vdW-DF-C09 gives a thin (10-10)-oriented layer of Mg-Rh compound MgRh₂ (~13 Å thick, outermost Mg replaced by Al) a work function of 4.50 eV.
LDA predicts that the (100) facet of monoclinic copper indium antimonide (Cu₂In₂Sb) in C2/m (4.3 Å thick) has a work function of 4.69 eV.
optB88-vdW predicts that the (100) facet of monoclinic Y-Rh-Sn compound Y₂RhSn in P2₁/m (11.6 Å thick) has a work function of 3.89 eV.
HSE06 predicts that the (110) surface of FeCo5Ga4 in P4/mmm (6.0 Å film) (remark: doubtful) has a work function of 4.52 eV.
HSE06 gives the (001) surface of V3SiC in Pnma (11.1 Å film) (remark: doubtful: the k-mesh, or the interpolation on it, may be too coarse) a work function of 4.19 eV.
PBEsol predicts that the (110) surface of Cu2HgGeSe2Te2 in Fmm2 (14.9 Å film) has a work function of 4.68 eV.
r2SCAN+SOC predicts that the (001) facet of monoclinic Ta₂MoGe₂Si₄ in C2 (6.6 Å thick) has a work function of 4.13 eV.
HSE03 predicts that the (110) facet of orthorhombic Mn-Pt-Ni compound Mn₃Pt₂Ni₅ in Pmmm (4.2 Å thick) (remark: doubtful: the k-mesh, or the interpolation on it, may be too coarse) has a work function of 4.37 eV.
HSE06 predicts that the (10-10) surface of Sc2Fe3Si in P63/mmc (12.7 Å film) (remark: doubtful) has a work function of 3.40 eV.
LDA predicts that the (100) surface of PdSn4 in P4/nbm (12.9 Å film) has a work function of 4.44 eV.
LDA predicts that the (10-10) facet of hexagonal zirconium aluminum phosphide (Zr₆Al₂P) in P-62m (19.5 Å thick) has a work function of 3.94 eV.
PBEsol predicts that a thin (101)-oriented layer of barium cobalt silicide (BaCo₂Si₂) (~11 Å thick, indexed on the ordered crystal's axes, outermost Si replaced by Ge) has a work function of 4.28 eV.
r2SCAN predicts that a thin (001)-oriented layer of platinum nitride (PtN₂) (~12 Å thick, outermost N replaced by P) has a work function of 5.17 eV.
r2SCAN+rVV10+SOC gives the (11-20) facet of rhombohedral zinc indium fluoride (ZnInF₆) in R-3 (10.5 Å thick) a work function of 10.27 eV.
mBEEF predicts that the (010) facet of orthorhombic chromium palladium arsenide (CrPdAs) in Pnma (7.5 Å thick) has a work function of 4.70 eV.
r2SCAN gives the (100) facet of orthorhombic chromium arsenide (CrAs₂) in Cmc2₁ (9.1 Å thick) a work function of 4.45 eV.
HISS predicts that the (010) facet of monoclinic strontium copper manganese telluride (SrCuMnTe₃) in P2₁/m (8.3 Å thick) has a work function of 5.00 eV.
PBEsol predicts that the (001) facet of orthorhombic Ca-Cu-In compound CaCu₂In in Pmma (21.5 Å thick) has a work function of 3.54 eV.
PBEsol gives the (101) surface of Au5Cu4Ge in P4/mmm (9.2 Å film) a work function of 4.62 eV.
WC predicts that the (11-20) facet of rhombohedral magnesium boride (MgB) in R-3m (6.2 Å thick) has a work function of 4.13 eV.
r2SCAN gives the (110) facet of cubic Ti-Mo-Al compound TiMo₂Al in F-43m (11.0 Å thick) a work function of 4.53 eV.
optB88-vdW gives the (110) surface of NbNi in P4/mmm (9.6 Å film) a work function of 4.36 eV.
r2SCAN predicts that the (100) surface of Y2ScIn2 in P4/mbm (3.9 Å film) has a work function of 3.23 eV.
HSE06 predicts that the (10-10) facet of trigonal Co-Al compound CoAl₅ in P-3m1 (4.9 Å thick) (remark: doubtful) has a work function of 4.01 eV.
LDA predicts that the (010) facet of monoclinic rubidium iridium oxide (Rb₄IrO₄) in C2/m (12.9 Å thick) has a work function of 2.72 eV.
r2SCAN+SOC predicts that the (11-20) facet of rhombohedral Sr-Ir-Zn compound Sr₂IrZn in R3m (6.5 Å thick) has a work function of 2.89 eV.
HSE06 predicts that a thin (101)-oriented layer of Pt-Au compound Pt₄Au (thickness ≈ 10 Å, indexed as {531} in the underlying cubic cell) has a work function of 5.20 eV.
r2SCAN predicts that the (110) facet of tetragonal Ti-Au-Al compound TiAuAl in I4mm (4.1 Å thick) has a work function of 4.45 eV.
HSE06 gives the (11-20) facet of rhombohedral tantalum tungsten carbide (Ta₃WC₃) in R3m (4.6 Å thick) a work function of 4.01 eV.
r2SCAN predicts that the (110) facet of cubic Hf-Au-Cu-Zn compound HfAuCuZn in F-43m (6.7 Å thick) has a work function of 4.25 eV.
HSE06 gives the (10-10) facet of hexagonal Ti-Ru-Al compound Ti₂RuAl₃ in P6₃/mmc (8.8 Å thick) a work function of 3.94 eV.
r2SCAN predicts that the (100) facet of tetragonal titanium tantalum antimonide (TiTaSb) in I4/mmm (6.0 Å thick) has a work function of 4.24 eV.